Computed values

HISS run on bixbyite In₂O₃, Os at the In position, on the In site with 6 O neighbours at a mean 2.18 Å, net spin 2 μB at charge +3 and 3 μB at charge +2, in a metastable form at charge +3 (remark: the carrier changes its orbital on the way; the host also self-traps holes; such barriers missed their lab check, and real ones can be far lower) finished: classical hole-capture energy barrier from the crossing of the configuration-coordinate curves, initial charge +2 = 0.06 eV, Marcus hole-capture barrier, q = +2 = 0.07 eV
DD-r2SCAN run on rutile TiO₂, Pd at the Ti position, net spin 1 μB at charge +1 and 0 μB at charge 0 (remark: the same atoms are lower as another defect; depends on the cell's size; the host also self-traps holes; from an extrapolated curve; such barriers missed their lab check, and real ones can be far lower) finished: classical hole-capture energy barrier from the crossing of the configuration-coordinate curves, initial charge 0 = 0.09 eV, Marcus hole-capture barrier, q = 0 = 0.09 eV
DD-r2SCAN run on α-quartz SiO2 (P3221), P on Si's site next to Sn on Si's site, net spin 1 μB at charge 0 and 0 μB at charge -1, in a metastable form at charge 0 (remark: one vibration describes it poorly; such barriers missed their lab check, and real ones can be far lower) finished: ΔE_b for electron capture, q = 0 (classical, from potential energy curves along the configuration coordinate) = 1.38 eV, E_b (Marcus), electron capture, q = 0 = 0.43 eV
HISS run on cassiterite (SnO₂), missing Sn atom, net spin 1 μB at charge -3 and 0 μB at charge -4 (remark: an unsure charge correction; from an extrapolated curve; such barriers missed their lab check, and real ones can be far lower) finished: classical hole-capture energy barrier from the crossing of the configuration-coordinate curves, initial charge -4 = 0.66 eV
DFT (r2SCAN) run on zinc-blende SiGe (F-43m), Sb on Si's site next to a vacancy of Si, an ordered alloy, net spin 1 μB at charge 0 and 2 μB at charge -1 (remark: the same atoms are lower as another defect; the spin is unsure; from an extrapolated curve; such barriers missed their lab check, and real ones can be far lower) finished: ΔE_b for electron capture, q = 0 (classical, from potential energy curves along the configuration coordinate) = 0.43 eV, classical hole-capture energy barrier from the crossing of the configuration-coordinate curves, initial charge -1 = 1.25 eV
hybrid DFT (HSE06) run on 3C-SiC (F-43m), Mn on Si's site, net spin 3 μB at charge 0 and 4 μB at charge -1 (remark: the carrier changes its orbital on the way; such barriers missed their lab check, and real ones can be far lower) finished: ΔE_b for electron capture, q = 0 (classical, from potential energy curves along the configuration coordinate) = 0.04 eV, E_b (Marcus), electron capture, q = 0 = 0.05 eV, Marcus hole-capture barrier, q = -1 = 1.12 eV
hybrid DFT (HSE06) run on β-Ga2O3 (C2/m), Li on Ga's site next to interstitial H, on the Ga site with 4 O neighbours at a mean 1.84 Å, net spin 1 μB at charge 0 and 0 μB at charge -1 (remark: the carrier changes its orbital on the way; the host also self-traps holes; from an extrapolated curve; such barriers missed their lab check, and real ones can be far lower) finished: classical hole-capture energy barrier from the crossing of the configuration-coordinate curves, initial charge -1 = 0.01 eV
DD-r2SCAN run on c-BN, native B interstitial, net spin 0 μB at charge +3 and 1 μB at charge +2 (remark: one charge is never the lowest (negative U); one vibration describes it poorly; from an extrapolated curve; such barriers missed their lab check, and real ones can be far lower) finished: ΔE_b for electron capture, q = +3 (classical, from potential energy curves along the configuration coordinate) = 0.04 eV, E_b (Marcus), electron capture, q = +3 = 0.05 eV
DD-r2SCAN run on Si, Al–Al defect pair (Al_{Si}–Al_{Si}), net spin 1 μB at charge -1 and 0 μB at charge -2 (remark: the pair isn't bound at some charges; from an extrapolated curve; such barriers missed their lab check, and real ones can be far lower) finished: classical hole-capture energy barrier from the crossing of the configuration-coordinate curves, initial charge -2 = 2.00 eV
hybrid DFT (HSE06) run on alpha-Al₂O₃ (R-3c, #167), Te at the O position, net spin 0 μB at charge 0 and 1 μB at charge -1 (remark: one charge is never the lowest (negative U); one vibration describes it poorly; from an extrapolated curve; such barriers missed their lab check, and real ones can be far lower) finished: ΔE_b for electron capture, q = 0 (classical, from potential energy curves along the configuration coordinate) = 0.72 eV, E_b (Marcus), electron capture, q = 0 = 0.59 eV
DFT (r2SCAN) run on HfZrO₄ (Pc, #7), La at the Hf position, net spin 1 μB at charge 0 and 0 μB at charge -1 (remark: the same atoms are lower as another defect; the host also self-traps holes; from an extrapolated curve; such barriers missed their lab check, and real ones can be far lower) finished: classical hole-capture energy barrier from the crossing of the configuration-coordinate curves, initial charge -1 = 0.12 eV, Marcus hole-capture barrier, q = -1 = 0.16 eV
hybrid DFT (HSE06) run on AlN, interstitial O atom, net spin 1 μB at charge -1 and 0 μB at charge -2, in a metastable form at charge -1 (remark: one charge is never the lowest (negative U); such barriers missed their lab check, and real ones can be far lower) finished: ΔE_b for electron capture, q = -1 (classical, from potential energy curves along the configuration coordinate) = 0.34 eV, E_b (Marcus), electron capture, q = -1 = 0.71 eV